Computed values

Compound, System, Functional, Remark, Result
isolated system of one neutral technetium atom and one neutral palladium atom, "lowest state found, impact parameter b = 0, vs. Ecm", scalar-relativistic MP2, "not checked against measurements; less sure, as one determinant describes the pair poorly", distance of closest approach (at 1 eV) 1.867 Å
antipolar Pbca phase of Hf0.5Zr0.5O2 with uncompensated oxygen vacancies at 1.56% of the oxygen sites, "lattice-matched to the polar phase's (001) plane under -2% biaxial strain, own minimum-energy orientation, cation disorder from a single Hf16Zr16O63 SQS", DFT (LDA), not checked against measurements, energy relative to the polar Pca21 film -46.3 meV per formula unit